Simulation summary

Within LAK on r²SCAN geometries, a Zn atom (bonded to 4 O; 3.62 Å from the defect) at an O vacancy holding one H (charge +1; as H on metal; the missing O was bonded to 2 Ga and 1 Zn; nearest metals Zn at 1.9 Å, Ga at 2.0 Å, Ga at 3.1 Å, Zn at 3.3 Å and Zn at 3.5 Å) in non-crystalline Ga-Zn oxide of metal composition Ga:Zn = 1:1 (remark: such values missed their lab check; a learned potential made the glass) is found to have a quadrupole coupling C_Q of ⁶⁷Zn of -14.7 MHz.
A Zn atom (bonded to 5 O; 3.62 Å from the defect) at an O vacancy (charge 0; the missing O was bonded to 1 In and 2 Ga; nearest metals Ga at 1.6 Å, Ga at 1.6 Å, In at 2.9 Å, Ga at 3.1 Å and Zn at 3.1 Å) in amorphous indium gallium zinc oxide with an atomic ratio of In:Ga:Zn = 1:2:1 was studied in LAK on r²SCAN geometries (remark: such values missed their lab check; a learned potential made the glass), where its quadrupole coupling C_Q of ⁶⁷Zn equals -22.6 MHz.
A Zn atom (bonded to 4 O at 1.90 to 2.04 Å) in non-crystalline In-Zn oxide of metal composition In:Zn = 1:2 (defect-free, quenched sample 4) was studied in r²SCAN with semicore states (remark: such values missed their lab check; a learned potential made the glass; the sign means little, as η is near 1), where its quadrupole coupling C_Q of ⁶⁷Zn equals -13.0 MHz.
Within HSE06 on r²SCAN geometries, a Zn atom (neighbours O at 1.95, 1.95 and 2.03 Å; H at 1.66 Å; nearest metal Ga at 2.90 Å; 1.66 Å from the defect) at an O vacancy holding two H (charge 0; as two H on metals; the missing O was bonded to 1 In and 2 Zn; nearest metals Zn at 2.0 Å, In at 2.0 Å, Zn at 2.3 Å, In at 3.2 Å and Ga at 3.5 Å) in amorphous indium gallium zinc oxide with an atomic ratio of In:Ga:Zn = 3:1:2 (remark: such values missed their lab check; a learned potential made the glass) is found to have a quadrupole coupling C_Q of ⁶⁷Zn of 11.0 MHz and a field-gradient asymmetry η of 0.70.
A Zn atom (bonded to 4 O at 1.89 to 2.08 Å) in amorphous indium gallium zinc oxide with an atomic ratio of In:Ga:Zn = 1:1:2 (defect-free, quenched sample 8) was studied in LAK on r²SCAN geometries (remark: such values missed their lab check; a learned potential made the glass), where its quadrupole coupling C_Q of ⁶⁷Zn equals 21.3 MHz.
Within r²SCAN, a Zn atom (bonded to 4 O; 2.58 Å from the defect) at interstitial H (charge -1; as a hydroxyl; nearest metals Zn at 2.5 Å, Zn at 2.5 Å, Zn at 2.6 Å, Zn at 2.6 Å and Zn at 2.9 Å) in amorphous Ga-Zn oxide (Ga:Zn = 1:5) (remark: such values missed their lab check; a learned potential made the glass; it may ionize in a larger cell; metals trap two of the electrons, and in HSE06 such forms are almost never as stable as charge +1; includes a lasting rearrangement of the glass; the sign means little, as η is near 1) is found to have a quadrupole coupling C_Q of ⁶⁷Zn of -20.9 MHz and a field-gradient asymmetry η of 0.90.
Within r²SCAN, a Zn atom (bonded to 4 O; 3.39 Å from the defect) at an O vacancy with one H 2.9 Å away (charge -1; as H on metal; the missing O was bonded to 1 Ga and 3 Zn; the metals nearest to the vacant site are Zn at 1.7 Å, Ga at 1.7 Å, Zn at 1.7 Å, Zn at 2.6 Å and Zn at 2.9 Å) in amorphous indium gallium zinc oxide with an atomic ratio of In:Ga:Zn = 1:3:6 (remark: such values missed their lab check; a learned potential made the glass; metals trap two of the electrons, and in HSE06 such forms are almost never as stable as charge +1) is found to have a quadrupole coupling C_Q of ⁶⁷Zn of 15.8 MHz and a field-gradient asymmetry η of 0.71.
Within LAK on r²SCAN geometries, a Zn atom (bonded to 4 O; 3.41 Å from the defect) at an O vacancy holding one H (charge +1; as H on metal; the missing O was bonded to 2 Ga and 1 Zn; nearest metals Ga at 1.7 Å, Zn at 2.0 Å, Ga at 2.5 Å, Zn at 2.9 Å and Ga at 3.1 Å) in non-crystalline Ga-Zn oxide of metal composition Ga:Zn = 2:1 (remark: such values missed their lab check; a learned potential made the glass; includes a lasting rearrangement of the glass) is found to have a quadrupole coupling C_Q of ⁶⁷Zn of -21.3 MHz.
A Zn atom (bonded to 4 O; 4.00 Å from the defect) at interstitial H (charge -1; as H on metal; nearest metals Zn at 1.6 Å, In at 1.9 Å, Ga at 3.4 Å, Zn at 3.5 Å and Zn at 3.5 Å) in amorphous indium gallium zinc oxide with an atomic ratio of In:Ga:Zn = 2:1:2 was studied in LAK on r²SCAN geometries (remark: such values missed their lab check; a learned potential made the glass; usually not the lowest form at this charge), where its quadrupole coupling C_Q of ⁶⁷Zn equals -17.4 MHz.
A Zn atom (bonded to 4 O; 2.22 Å from the defect) at an O vacancy (charge +2; the missing O was bonded to 2 In and 2 Zn; nearest metals Zn at 2.1 Å, Zn at 2.2 Å, In at 2.3 Å, In at 2.8 Å and In at 3.3 Å) in non-crystalline In-Zn oxide of metal composition In:Zn = 1:1 was studied in r²SCAN (remark: such values missed their lab check; a learned potential made the glass; the sign means little, as η is near 1), where its quadrupole coupling C_Q of ⁶⁷Zn equals 28.2 MHz and its field-gradient asymmetry η equals 0.99.
A Zn atom (bonded to 4 O; 2.71 Å from the defect) at interstitial H (charge -1; as a hydroxyl; nearest metals Zn at 2.5 Å, Ga at 2.7 Å, In at 2.7 Å, Zn at 2.7 Å and In at 2.9 Å) in amorphous indium gallium zinc oxide with an atomic ratio of In:Ga:Zn = 3:1:1 was studied in HSE06 on r²SCAN geometries (remark: such values missed their lab check; a learned potential made the glass; it may ionize in a larger cell; metals trap two of the electrons, and in HSE06 such forms are almost never as stable as charge +1), where its quadrupole coupling C_Q of ⁶⁷Zn equals 20.2 MHz.
Within HSE06 on r²SCAN geometries, a Zn atom (bonded to 4 O; 3.14 Å from the defect) at an O vacancy holding one H (charge -1; as H on metal; the missing O was bonded to 2 In and 1 Ga; nearest metals Ga at 2.0 Å, In at 2.4 Å, In at 2.4 Å, Zn at 3.1 Å and Ga at 3.1 Å) in amorphous In-Ga-Zn oxide (In:Ga:Zn = 2:1:3) (remark: such values missed their lab check; a learned potential made the glass; it may ionize in a larger cell; metals trap two of the electrons, and in HSE06 such forms are almost never as stable as charge +1; includes a lasting rearrangement of the glass) is found to have a quadrupole coupling C_Q of ⁶⁷Zn of 19.2 MHz.
Within LAK on r²SCAN geometries, a Zn atom (bonded to 5 O at 2.03 to 2.15 Å) in amorphous In-Ga-Zn oxide (In:Ga:Zn = 4:1:1) (defect-free, quenched sample 7) (remark: such values missed their lab check; a learned potential made the glass) is found to have a quadrupole coupling C_Q of ⁶⁷Zn of -18.7 MHz.
A Zn atom (bonded to 3 O; to 4 O without the defect; 1.67 Å from the defect) at an O vacancy (charge 0; the missing O was bonded to 2 In and 2 Zn; nearest metals Zn at 1.7 Å, In at 1.9 Å, In at 2.3 Å, Zn at 2.3 Å and Zn at 2.9 Å) in amorphous In-Zn oxide (In:Zn = 1:5) was studied in HSE06 on r²SCAN geometries (remark: such values missed their lab check; a learned potential made the glass; it may ionize in a larger cell), where its quadrupole coupling C_Q of ⁶⁷Zn equals -15.8 MHz.
A Zn atom (bonded to 4 O; 2.53 Å from the defect) at an O vacancy with one H 3.4 Å away (charge -1; as H on metal; the missing O was bonded to 4 Zn; the metals nearest to the vacant site are In at 1.8 Å, Zn at 1.9 Å, Zn at 1.9 Å, Zn at 2.7 Å and Zn at 3.1 Å) in non-crystalline In-Zn oxide of metal composition In:Zn = 1:3 was studied in r²SCAN (remark: such values missed their lab check; a learned potential made the glass; it may ionize in a larger cell; metals trap two of the electrons, and in HSE06 such forms are almost never as stable as charge +1), where its quadrupole coupling C_Q of ⁶⁷Zn equals 32.9 MHz and its field-gradient asymmetry η equals 0.64.
A Zn atom (bonded to 4 O; to 5 O without the defect; 2.59 Å from the defect) at an O vacancy holding one H (charge -1; as H on metal; the missing O was bonded to 1 In, 1 Ga and 2 Zn; nearest metals Ga at 1.9 Å, Zn at 2.1 Å, In at 2.4 Å, Zn at 2.6 Å and In at 3.3 Å) in amorphous In-Ga-Zn oxide (In:Ga:Zn = 1:1:4) was studied in r²SCAN (remark: such values missed their lab check; a learned potential made the glass; it may ionize in a larger cell; metals trap two of the electrons, and in HSE06 such forms are almost never as stable as charge +1), where its quadrupole coupling C_Q of ⁶⁷Zn equals 16.9 MHz and its field-gradient asymmetry η equals 0.39.